DFT results

Calculations on zirconium diphosphide (Pnma, orthorhombic) with r2SCAN + spin-orbit coupling (remark: The undoped crystal's own electrons and holes change the coefficient by 10 μV/K or more up to 10²¹ per cm³ at 300 K, up to 10²¹ at 600 K and up to 10²¹ at 900 K, and the second set's often at heavier doping and lower temperature too. Those values, of which some even have their sign reversed, hang on the overlap, and on giving electrons and holes the same relaxation time. r2SCAN can close a real gap. HSE06 gives these bands no gap) yield a Seebeck coefficient along a at zero doping and T = 300 K of -18 μV K⁻¹, a Seebeck coefficient along a at zero doping and T = 600 K of -34 μV K⁻¹, a Seebeck coefficient along a at zero doping and T = 900 K of -45 μV K⁻¹, a Seebeck coefficient Sb of the undoped material at 300 K of 19 μV K⁻¹, a Seebeck coefficient Sb of the undoped material at 600 K of 24 μV K⁻¹ and a Seebeck coefficient Sb of the undoped material at 900 K of 21 μV K⁻¹. With r2SCAN meta-GGA, we obtain for zinc metasilicate ilmenite an rms displacement of Zn along c at 298 K of 0.079 angstrom, an rms thermal displacement of Zn atoms normal to the c axis at 298 K of 0.070 angstrom, an rms displacement of Si along c at 298 K of 0.061 angstrom, an rms thermal displacement of Si atoms normal to the c axis at 298 K of 0.054 angstrom, an rms displacement of O along c at 298 K of 0.071 angstrom and an rms thermal displacement of O atoms normal to the c axis at 298 K of 0.063 angstrom. Calculations on PdNa2O3 (C2/m, monoclinic) with r2SCAN meta-GGA yield a formation enthalpy of -1.25 eV atom⁻¹. Calculations on conduction-band electrons in Mg2CaAs2 (P-3m1, trigonal) with HSE06 + spin-orbit coupling yield a maximum PF/τ at 300 K of 21 ×10¹⁰ W/(m K² s), a maximum PF/τ at 600 K of 50 ×10¹⁰ W/(m K² s) and a maximum PF/τ at 900 K of 81 ×10¹⁰ W/(m K² s). With r2SCAN+rVV10, we obtain for AgSe3I (Pmna, orthorhombic) an Ag-projected mean phonon frequency of 72 cm^-1, a Se-projected mean phonon frequency of 141 cm^-1 and an I-projected mean phonon frequency of 71 cm^-1. Calculations on CaSc2Se4 (P2/m) with r2SCAN+rVV10 yield an rms vibrational amplitude of Ca in the a direction at 298 K of 0.110 angstrom, a root-mean-square displacement of calcium atoms along b at 298 K of 0.091 angstrom, an rms displacement of Ca along c at 298 K of 0.090 angstrom, an rms vibrational amplitude of Sc in the a direction at 298 K of 0.086 angstrom, a root-mean-square displacement of scandium atoms along b at 298 K of 0.086 angstrom and an rms displacement of Sc along c at 298 K of 0.096 angstrom. Calculations on InB4O7 (Pmn2_1, orthorhombic) (at 600 K) with r2SCAN meta-GGA yield a lattice thermal conductivity κL of 4.1 W m-1 K-1, a κL (isotopically pure) of 4.2 W m-1 K-1, a κL at 100 nm grain size of 3.7 W m-1 K-1, a phonon thermal diffusivity of 1.0 mm²/s, a CV of 3.96 MJ/(m³ K) and an anharmonic phonon line width in % of frequency (heat-capacity-weighted average) of 2.7. With r2SCAN+rVV10, we obtain for NbCu2AgSe4 (P-42m, tetragonal) (at 300 K) a frequency at 50% cumulative lattice thermal conductivity of 26 cm^-1 and a frequency at 90% cumulative lattice thermal conductivity of 57 cm^-1.